Simulation summary

1. F-43m InSb containing 2.3×10²⁰ cm⁻³ of Bi_Sb defects (1.56% of Sb sites), periodic array of neutral dopants, at the undoped r2SCAN+rVV10 lattice, no spin-orbit coupling: TASK on r²SCAN geometries (remark: not checked against measurements) conduction band velocity normalized to the undoped band's at the level one electron per dopant would reach (corrected for the dopant array's band folding) 1, fraction of spectral weight remaining in the unfolded conduction band at the one-electron-per-dopant filling level 100 %, site-projected CB weight on Bi (at the filling level for 1 electron/dopant) 1.0 %, projection of the pristine host conduction band onto the atom the dopant replaces, at the Fermi energy assuming one electron per dopant 0.8 %
2. alpha-Al2O3, substitutional germanium on the aluminum site neighboring substitutional carbon on the oxygen site, charge 0, spin 1/2, about C1 symmetry, nucleus: Al with 5 O at 1.85 to 2.03 Å and 1 C at 2.00 Å, 2.0 Å from the atom with the most spin: DFT-HSE06 ²⁷Al nuclear quadrupole coupling constant (NQCC) -10.7 MHz, asymmetry parameter η 0.21, Voronoi spin population of the atom 0.022 electrons, site-projected net spin of s character (PAW sphere) 0.003 electrons, atomic p spin population ρp (PAW sphere) 0.006 electrons, d-projected spin magnetization within the atom's PAW sphere 0.005 electrons
3. the reactant complex of the gas-phase protolysis Hf(N(CH3)2)4 + (CH3)2NNH2 → Hf(CH3N(CH3)NH)(N(CH3)2)3 + HN(CH3)2, singlet: r²SCAN-D4//ωB97X-D3(BJ) (remark: not checked against measurements) enthalpy minus the summed enthalpies of the isolated reactants, all at 298 K -51.7 kJ/mol
4. polar o-Hf0.5Zr0.5O2 co-doped on the cation sublattice with Sc (12.5%) and Mo (6.25%), stress-free, one quasi-random Hf13Zr13Sc4Mo2O64 cell, uniform polarization reversal with the polar and spacer layers swapping roles: r²SCAN+rVV10 (remark: not checked against measurements; another path to the same state is lower) ferroelectric switching energy barrier 62.9 meV per formula unit
5. Ru diffusion in bulk fcc Rh: DFT-r2SCAN (remark: this method missed its lab check) energy of substitutional Ru above the most favourable Ru configuration there 0.00 eV
6. gaseous Nb(N(CH3)2)(CH3)3Cl: ωB97X-D3(BJ) dipole moment μ 4.17 D
7. β-Si3N4(0001) covered with NH2 (6.0 nm⁻²) and NH (6.0 nm⁻²), one impact of a neutral 25 eV Ar atom, incident along the normal, aimed at a point 0.1 Å from the highest Si atom, on a line that passes 0.52 Å from H 0.9 Å above the top and 0.98 Å from N at the top, slab at 0 K, depths below the host's highest atom, negative above it: r²SCAN molecular dynamics (remark: one trajectory, not a mean) slab KE at t = 203.9 fs 6.32 eV
8. amorphous In-Ga-Zn oxide (In:Ga:Zn = 10:1:1), In atom (bonded to 5 O; 3.53 Å from the defect) at an O vacancy (charge 0; the missing O was bonded to 2 In and 1 Ga; nearest metals Ga at 1.5 Å, In at 1.6 Å, In at 2.3 Å, In at 3.2 Å and In at 3.5 Å): LAK on r²SCAN geometries (remark: such values missed their lab check, which had only other elements; a learned potential made the glass) ¹¹⁵In quadrupolar coupling constant C_Q -216 MHz
9. clean h-La2O3(0001) surface, surface O atom (bonded to 3 La, and to Hf of the adsorbate; 0.5 Å above the adsorbate-free surface's top heavy atom) beside intact adsorbed HfCp(NMe2)3, coverage 0.83 per nm²: r²SCAN on r²SCAN+rVV10 geometries initial-state Bader charge of O (no core hole) -1.34 e
10. Ge, substitutional manganese, neutral, 3 unpaired electrons, 1e20 defects/cm³: HSE06 (partly with r²SCAN force constants) + T-matrix and Boltzmann transport (remark: the same calculation in r2SCAN missed its lab check; leaves out scattering by the defect's spin or reorientation; from a small supercell, whose images affect the defect strongly) average defect scattering rate of 0.5 THz phonons from the force-constant difference alone 0.22 ns⁻¹, average defect scattering rate of 1 THz phonons from the force-constant difference alone 5.4 ns⁻¹, average defect scattering rate of 1.5 THz phonons from the force-constant difference alone 95 ns⁻¹, average defect scattering rate of 2 THz phonons from the force-constant difference alone 140 ns⁻¹, average defect scattering rate of 3 THz phonons from the force-constant difference alone 74 ns⁻¹, average defect scattering rate of 4 THz phonons from the force-constant difference alone 23 ns⁻¹
11. reaction in water of the HF2⁻ anion with the silicon nitride model compound Si(OH)3-NHSiH3 to break the Si–N bond, 2 further explicit waters, etchant at 1 mol/L, associative path: B3LYP-D4/C-PCM (remark: this method missed its lab check; ωB97M-V's Si-N barriers are far below those from measured etch rates) Gibbs free energy increase at 25 °C between the two points that define the ωB97M-V barrier 59.7 kJ/mol
12. acetylacetonate deligation of adsorbed Al(acac)(CH3)2 to Al(CH3)2* + acac* on the Co(0001) surface, acac: acetylacetonate: RPBE//rev-vdW-DF2 (remark: a lower path, on which other bonds change too, may exist; only an estimate, as no saddle converged; further bonds break past the saddle; the reactant is unbound in this method, so this means little) activation barrier relative to the adsorbed reactant 1.55 eV
13. the reaction SiH2I2* → SiHI2* + H* on Si-terminated PtSi(011) (axes b < a < c) precovered with 17.7 Pt per nm², 1.58 nm² cell: optB88-vdW//rev-vdW-DF2 (remark: not checked against measurements; an adsorbed state may be short-lived; it may split as it lands; a pose with a barely broken bond is lower) ΔE_rxn (species adsorbed separately) -1.01 eV
14. Si2CN4 (space group #41), substitutional ruthenium on the carbon site: DD-RSH-CAM (remark: a further charge may be stable; the carriers may be the host's own; a charge may not be stable) most positive stable charge 2 e, lowest stable net charge -4 e
15. AlN, substitutional chromium on the aluminum site, charge -2, spin 5/2, about C3v symmetry, nucleus: Al with 4 N at 1.81 to 1.92 Å, 3.09 Å from the atom with the most spin, mean of 6 alike: r²SCAN on HSE06 geometries ²⁷Al nuclear quadrupole coupling constant (NQCC) -6.98 MHz, Voronoi spin population of the atom 0.035 electrons
16. surface reaction SiH3CH3* → SiH2CH3* + H* on silicon-terminated tetragonal MoSi2(112) precovered with 1.8 C6H6/nm², 1.65 nm² cell: harmonic transition-state theory on RPBE//rev-vdW-DF2 (remark: the reactant is unbound in this method, so this means little) log10 of the forward rate coefficient in s⁻¹ at 200 °C 4.3, log10 of the forward rate coefficient in s⁻¹ at 300 °C 5.6, log10 of the forward rate coefficient in s⁻¹ at 400 °C 6.5